{"compound": "unsupported (011) nanosheet comprising 8 cationic layers of orthorhombic Pca21-ZrO2", "system": "polar along c, each face carrying 3 HCl per 38 Å² surface cell", "method": "r²SCAN+rVV10", "remark": "not checked against measurements; it may have no barrier to the lower form; only metastable", "mean bond length in cation layer 7 (counted from the polarization's positive face) [Å]": 2.172, "mean bond length in cation layer 8 (counted from the polarization's positive face) [Å]": 2.221}
{"compound": "unsupported (011) nanosheet comprising 8 cationic layers of orthorhombic Pca21-HfO2", "system": "polar along c, each face carrying 1 HCl per 37 Å² surface cell", "method": "r²SCAN+rVV10", "remark": "not checked against measurements; it may have no barrier to the lower form; only metastable", "mean bond length in cation layer 7 (counted from the polarization's positive face) [Å]": 2.120, "mean bond length in cation layer 8 (counted from the polarization's positive face) [Å]": 2.133}
{"compound": "vacuum-separated Hf0.5Zr0.5O2 (110) slab containing 7 cation layers and constructed from the monoclinic structure (space group P21/c)", "system": "alternating Hf and Zr planes, bare surfaces", "method": "r²SCAN+rVV10", "remark": "not checked against measurements", "mean bond length in cation layer 7 (counted from the face with the higher vacuum level) [Å]": 2.072}